Computed values

HSE06 predicts that chalcopyrite-type zinc germanium phosphide (+2% uniaxial strain along [110]) has a mean strain normal to the load axis of -0.458 %.
SCAN gives Mn6FeInO2 (manganese iron indium oxide) (Fm-3m) (-3.6% biaxial strain in the (001) plane) a net magnetic moment μ of 2.4 Bohr magnetons per atom.
EV93 predicts that CuGa2SbSe2 (I-4m2) has a computed band gap of 0.0 eV.
PBEsol predicts that molybdenum dioxide (Pa-3) has a net magnetic moment μ of 0.6 Bohr magnetons per atom.
AM05 predicts that intermetallic Au3Al (I4/mcm) has a computed band gap of 0.0 eV.
r2SCAN predicts that In3Ga4P3Sb4 (R3m) has a formation energy from the elements of -0.2 eV/atom.
r2SCAN predicts that Ti4CoCu8Al3 (P4/mmm) (+1.6% biaxial strain in the (001) plane) has a net magnetic moment μ of 0.3 Bohr magnetons per atom.
HSE06 gives intermetallic Ru2FeAl (Fm-3m) (spins parallel) a net magnetic moment μ of 0.8 Bohr magnetons per atom.